{"formula": "Dy₃WO₆(BO₃)", "sg": "No. 173", "xc": "r²SCAN shifted to the HSE06 gap", "remark": "4f levels left out", "onset of direct absorption at 1 per μm [eV]": 5.11, "calculated onset above band gap [eV]": 0.23, "onset of direct absorption at 10 per μm [eV]": 5.43, "direct absorption at 589 nm [per μm]": 0.00, "efficiency of an ideal solar cell 0.5 μm thick by direct absorption [%]": 0.0}
{"formula": "Gd2Ni2In", "sg": "Cmmm", "xc": "r2SCAN", "field gradient Vzz (Gd) [×10²¹ V/m²]": -2.98, "field gradient's asymmetry (Gd)": 0.46, "quadrupole coupling size (Gd) [MHz]": 91.6, "highest NQR line (Gd) [MHz]": 47.4, "field gradient Vzz (Ni) [×10²¹ V/m²]": 5.43, "field gradient's asymmetry (Ni)": 0.68}
{"formula": "C₁₁H₅N₃O₄", "sg": "No. 2", "xc": "r²SCAN+rVV10", "hole mass (at 18° from c) [m_e]": 5.0, "hole mass (at 14° from b) [m_e]": 13}
{"formula": "Ca₃Ag₆Sn₅", "sg": "No. 71", "xc": "r2SCAN", "width of hyperbolic range [eV]": 0.00, "mean interband ε2 from 800 to 2500 nm": 25}
{"formula": "C₄H₆NiO₆", "sg": "No. 14", "xc": "r²SCAN+U+rVV10", "calculated band gap [eV]": 4.43}
{"formula": "Ca₂Ir₃PdSi₄", "sg": "No. 115", "xc": "r2SCAN", "states at the Fermi level per eV per atom of its element (Ca 3d)": 0.46, "states at the Fermi level per eV per atom of its element (Ir 5d)": 0.55, "states at the Fermi level per eV per atom of its element (Pd 4d)": 0.30, "states at the Fermi level per eV per atom of its element (Si 3p)": 0.46}
{"formula": "CdTcO₄Cl", "sg": "No. 12", "xc": "r2SCAN", "mean Bader charge (Cd) [e]": 1.38, "mean Bader charge (Tc) [e]": 2.64, "mean Bader charge (O) [e]": -0.86, "mean Bader charge (Cl) [e]": -0.60}
{"formula": "Y₅ScMg₆", "sg": "No. 65", "xc": "r2SCAN", "magnetic moment [μB per atom]": 0.02}
{"formula": "KNa₂Sn₂Cl₇", "sg": "No. 44", "xc": "r²SCAN+rVV10", "formation energy [eV per atom]": -1.66}
{"formula": "Ta4GeC2", "sg": "Cmcm", "xc": "r2SCAN", "shear modulus [GPa]": 105, "Young's modulus [GPa]": 278, "Poisson ratio": 0.32, "density [g/cm³]": 14.2, "hydrostatic bulk modulus [GPa]": 255, "universal anisotropy index": 1.1}
{"formula": "La₃(SeO₃)₄F", "sg": "No. 186", "xc": "r2SCAN", "electron mass (in the ab plane) [m_e]": 1.9, "electron mass (along c) [m_e]": 4.3}
{"formula": "Li₅SbO₅", "sg": "No. 12", "xc": "r2SCAN", "electron density of states mass [m_e]": 0.56, "effective density of conduction states at 300 K [per cm³]": 1.1e+19, "distance to the next conduction band [eV]": 2.07, "hole mass [m_e]": 1.9, "hole density of states mass [m_e]": 3.8, "effective density of valence states at 300 K [per cm³]": 1.8e+20}